LiYCl4 [I41/a] | GLLB-SC | theoretical GLLB-SC band gap 7.82 eV